Simulation summary

CdInSbSe (No. 160), Zn_{Cd}, 1/7 substitution by PBE0 => calculated largest gap near EF 1.139 eV, calculated HOMO-LUMO energy gap ΔEHL 1.139 eV
BrLi6O5P (No. 216), neutral V_{O} (4-fold site), supercell of 52 atoms by HISS => calculated largest gap near EF 6.588 eV, calculated HOMO-LUMO energy gap ΔEHL 6.588 eV
CaMnGe2O7 (C2), neutral Ar interstitial, 33-atom cell by r2SCAN (remark: doubtful: the cell, or its vacuum, may be too small for this result) => calculated largest gap near EF 1.548 eV, calculated HOMO-LUMO energy gap ΔEHL 1.548 eV
O7Si3Zn (No. 9) by LDA => calculated largest gap near EF 4.186 eV, calculated HOMO-LUMO energy gap ΔEHL 4.186 eV